DFT results

| crystal | symmetry | case | method | result |
|---|---|---|---|---|
| trigonal Hf2 Se10 Ti1 V2 | P-3m1, trigonal | neutral vanadium on the Hf site, 45-atom cell | r2SCAN+D3(BJ) | density of states within about 0.4 eV of the Fermi level 0.442 states/eV per atom; spin polarisation near the Fermi level 65.30 %; net spin moment of the cell 7.965 μB; largest spin moment on one atom 1.604 μB |
| orthorhombic Mo1 Nb2 Si8 W1 | Cmm2, orthorhombic | neutral H in an interstitial position, 36-atom cell | hybrid DFT (HSE06) | density of states within about 0.4 eV of the Fermi level 0.213 states/eV per atom |
| Pt5Cu7 | C2/m | - | hybrid DFT (HSE06) | density of states within about 0.4 eV of the Fermi level 0.357 states/eV per atom |
| Ti2Pd9Al | P4/mmm | Ga substituting for Al, 1 in 4 | r2SCAN+SOC | density of states within about 0.4 eV of the Fermi level 0.439 states/eV per atom |